Formula & Space group & Case & Theory & Remark & Result \\
\hline
pyrite-type platinum pernitride(110) surface & - & PtN$_{2}$ (out of Pt$_{2}$N$_{2}$) termination above N, from the bulk band edges & r2SCAN & - & electron affinity χ 3.65 eV \\
β-silicon nitride & P6$_{3}$/m & B dopant on a Si site & PBE0 & - & E(0/-) - E$_{VBM}$ 1.18 eV \\
wurtzite zinc(II) oxide & - & vanadium interstitial migration, q=+2, unpaired electrons: 3 & RPA+ on HSE06's orbitals & In r2SCAN a form with the displaced host atom further from the guest, or the host further rearranged, lies up to 0.2 eV below the lowest compact form; At the lowest form or the saddle a carrier is only weakly bound, and spreads over much of the supercell; In earlier runs, with structures that HSE06 relaxed itself, its barrier was 1.11 eV, so r2SCAN's may not suit this or the later methods; HSE06's gap at that k-point is only 0.49 eV in one structure, and the RPA is unsure at small gaps; HSE06's own value at that k-point differs by 0.69 eV from that with the cell's usual sampling, so the defect's levels disperse or its state differs; The program warned of gap_may_close; this method missed its lab check & barrier height for (0 0 1) in-plane migration 0.78 eV \\
rhombohedral barium zirconium borate (BaZr(BO$_{3}$)$_{2}$) & R$\bar{3}$c & (01$\bar{1}$2) surface plane, O termination above half a layer of Ba and B, from the bulk band edges & r2SCAN & - & ionization potential 6.32 eV \\
tetragonal CaRh$_{2}$In$_{2}$(100) surface & P4/mbm & half a layer of Ca termination above RhIn & r2SCAN & - & direction-averaged surface stress (tensile positive) 1.3 N/m \\
KCuZrSe3 & Cmcm & Sm on Cu's site, in the growth that favours it most & r2SCAN with HSE06 band edges & further charges may be stable & defect formation enthalpy with the Fermi energy at midgap 2.43 eV \\
zircon-type hafnium orthosilicate & - & Al interstitial migration, q=+1 & RPA+ on HSE06's orbitals & this method missed its lab check & 3D migration barrier 1.94 eV \\
K2Fe(SO4)2·6H2O & P21/c & (10-2) surface, ending in half a plane of H over half a plane of H and H & r2SCAN+U & - & magnetic moment within the atomic spheres of the uppermost Fe atoms 3.50 μ_B \\
B-tantala & - & Sn dopant on a Ta site & HSE06 & - & E(0/-) - E$_{VBM}$ 0.93 eV; E$_{CBM}$ - E(0/-) 3.77 eV \\
YAlGe & Cmcm & (001) surface, ending in YGe over Al & r2SCAN & - & work function 3.61 eV \\
zinc-blende indium(III) phosphide & - & S dopant on a P site next to an In vacancy defect & HSE06 & S_P–v_In(+1) can rearrange into a lower defect; S_P–v_In can rearrange into a lower defect; v_In(0) can rearrange into a lower defect; the host may rearrange around v_In(0); v_In can rearrange into a lower defect & association energy (S$_\text{P}^{•}$ + v$_\text{In}^{×}$ -> (S$_\text{P}$-v$_\text{In}$)$^{•}$, > 0 is attractive) 0.41 eV \\
β-NaFeO2-type cadmium germanium nitride & - & Al dopant on a Ge site, equilibrated with the crystal's decomposition phases & r2SCAN with HSE06 band edges & further charges may be stable & defect formation enthalpy with the Fermi energy at midgap 1.78 eV \\
In2SbP & I-42d & (110) surface, ending in In over SbP, from the bulk band edges & HSE06 & - & electron affinity χ 4.34 eV \\
stannite CZGS(101) surface & - & half a layer of Zn termination above S & r2SCAN & - & outward relaxation of surface Zn atoms relative to the slab center -1.18 angstrom \\
Cs3Al2Sb3 & P21/m & interstitial H & HSE06 & - & E(+/-) - E$_{VBM}$ 0.78 eV; E$_{CBM}$ - E(+/-) 0.48 eV \\
cubic ScRhZn$_{4}$(110) surface & F$\bar{4}$3m & ScRhZn$_{2}$ termination above 2 Zn, from the bulk band edges & r2SCAN & - & ionization potential 3.71 eV \\